DFT results

CaPd₉Bi₂ (P4/mmm, no. 123) by DFT-r2SCAN -> Ca 3d PDOS at E_F (states/eV/Ca atom) 0.075, Pd 4d PDOS at E_F (states/eV/Pd atom) 0.18, Bi 6s PDOS at E_F (states/eV/Bi atom) 0.033, Bi 6p PDOS at E_F (states/eV/Bi atom) 0.34
Sr₂Zn₂Ga₃ (C2/m, no. 12) by DFT-r2SCAN -> electronic DOS at the Fermi energy 0.48 per eV per atom
TlDySiS4 (P21/m) by r2SCAN+rVV10 -> EFG V_zz (Tl) 6.49 ×10²¹ V/m², (V_xx − V_yy)/V_zz at the Tl site 0.15, EFG V_zz (Si) -1.09 ×10²¹ V/m², (V_xx − V_yy)/V_zz at the Si site 0.21
LaC (C2/m, no. 12) by DFT-r2SCAN -> spectral extent of optical hyperbolicity 0.00 eV, avg. Im ε_inter for λ from 800 to 2500 nm 29